Calculated properties

Si(110) with a chemisorbed hydrogen overlayer, band of the Si-H stretch of SiH bonded to Ge and two Si (one mode per cell) at the reacting site before the step H* + H* → H2(g) (at two bonded surface atoms (Ge-H and Ge-H)), cell covering 1.3 square nanometres; DFT-PBEsol; harmonic vibrational frequency: 2087 1/cm
a-SiO2 (4.1 OH/nm²), band of the bend of SiH bonded to two Cl and O (the lower in wavenumber of 2 such; one mode per cell) at the reacting site after the step O-H* + SiHCl3 → O-SiHCl2* + HCl, cell covering 1.5 square nanometres; rev-vdW-DF2 (remark: such values missed their lab check in r2SCAN+rVV10; one small patch, and a learned potential made the glass; the product may have lower forms); harmonic vibrational frequency: 771 1/cm
m-hafnium dioxide, defect pair of a N-on-O substitution and an Al-on-Hf substitution (N_O–Al_Hf), charge +2, at a 3-fold site of O, C1 symmetry, local vibrational mode: the only one; PBEsol at r2SCAN's lattice (remark: its lab check passed, but had no case like this); harmonic frequency: 980 1/cm